Computed values

According to HSE, a neutral Ta vacancy (14-fold site) in Zr2Ta3Si4 in P21/c (36-atom cell) has a DOS within ~0.4 eV of EF of 0.282 states/eV per atom.